Crystal	System	Method	Remark	Energy of the transition state with respect to the separated reactants [eV]	Ea from the adsorbed state [eV]	Inhibitor-induced shift in transition-state energy (inhibited minus uninhibited surface, each at its best site) [eV]
amorphous Si₃N₄ with 4.3 NH₂ and 4.3 NH per 100 Å² of surface	reaction Ru(tmm)(CO)3 → Ru(tmm)(CO)2* + CO (Ru(tmm)(CO)3 = tricarbonyl(trimethylenemethane)ruthenium) at a full inhibitor layer of dichlorodimethylsilane (bound by SiMe2Cl2 + H* → SiC2H6Cl* + HCl; 2.6 per nm²), less one molecule per cell,, 1.16 nm² periodic slab model	HSE06-D3(BJ)//r2SCAN+rVV10	not checked against measurements; an unconfirmed saddle; its edge-sharing tetrahedra may be unusually reactive; one patch of a glass that a learned potential made; the slab has a lower form	1.24	1.86	0.40